Computed values

With PBEsol+D3(BJ), we obtain for ZnGa2S4 in P-42m an energy relative to the I-4 structure of 3.71 meV/atom. With PBE+D3, we obtain for LiH2N in P42/ncm (remark: doubtful: it includes the strain energy of another functional's geometry) an energy relative to the I-4 structure of 19.11 meV/atom.